* InMe3 adsorbed on GaAs(100)-(2×2), ending in As-S pairs, coverage 0.78 per nm², reacted: split into InC2H6 (on As and S) and CH3 (on As), 1 In-C bond opened: RPBE-D3//r2SCAN+rVV10 (remark: not checked against measurements; other products may be lower) reactive adsorption energy E_ads vs. gas-phase adsorbate (more negative = stronger binding) -1.61 eV
* hexafluoroacetylacetone (enol) adsorbed on Si(110), with one H on each top Si atom, coverage 0.80 per nm², reacted: C5H3O2F6 (with H from the surface, on Si): rev-vdW-DF2//r2SCAN+rVV10 (remark: not checked against measurements; other products may be lower) reactive adsorption energy E_ads vs. gas-phase adsorbate (more negative = stronger binding) -1.33 eV